Computed values

With RPBE, we obtain for diffusion of the pair of substitutional Zn and a vacancy on Ni sites along the Σ3 (111)[1-10] symmetric tilt grain boundary in CsCl-type NiAl (remark: not checked against measurements) a segregation energy relative to the same defect in bulk NiAl (negative = favourable) of -0.65 eV.